Simulation summary

crystal, space group, system, functional, result
AlIn₅N₆, "P31m, trigonal", -, GGA-PBE, volume 14.9 Å³ per atom
(010)-oriented ZrTiSi₄ surface, "Amm2, orthorhombic", 9.0 Å film, revPBE, work function 4.24 eV